{"formula": "methylated amorphous SiO2 as a model for SiOCH, with 2.8 Si–CH3 nm⁻² and 1.4 OH nm⁻²", "case": "(1,3-cyclohexadiene)(p-cymene)ruthenium adsorbed on a full inhibitor layer of acetic acid (bound by AcOH + OH* → C2H3O2* + H2O; 0.7 per nm²), in-plane cell area 1.45 nm²", "xc": "transition-state theory on rev-vdW-DF2//r2SCAN+rVV10", "remark": "not checked against measurements; one patch of a glass that a learned potential made; the slab may have a lower form; with estimated vibrations", "log10 of the rate constant of molecular desorption in s⁻¹ (150 °C)": 12.0}